Calculated properties

Crystal  Symmetry  Case  Theory  Remark  Substitution energy [eV]
intermetallic FeCo$_{6}$Al$_{5}$  #12  Cd at the Al position (site 3 of 3), 1 in 15  MACE-MPA-0 (machine-learned potential)  -  2.47
strontium iridium arsenide (SrIr$_{2}$As$_{2}$)  #139  Si at the As position, 1 in 10  DFT-r2SCAN  -  -0.54
intermetallic LaPt$_{2}$Ga  #62  Al at the Pt position (5-fold site), 1 in 16  DFT-r2SCAN  -  1.19
Zr2TiVN4  R3m  Ni substituting for V, 1 in 4  DFT-PBEsol  doubtful: the cells may differ in a second way, such as a distortion that only some of them made, so their differences needn't come from the stated change  3.04
intermetallic TaPd$_{2}$  #71  Ag at the Pd position, 1 in 18  optPBE-vdW  doubtful: it includes the strain energy of another functional's geometry  1.10
YAu2Si2  I4/mmm  In substituting for Si, 1 in 10  r2SCAN+SOC  -  0.47
La8Ge5Sn  I-4  Si substituting for Ge (site 1 of 2), 1 in 10  SOGGA  doubtful: it includes the strain energy of another functional's geometry  0.40
ordered MgGeP$_{0.5}$As$_{1.5}$  #5  In at the Ge position, 1 in 8  DFT-PBEsol  -  0.57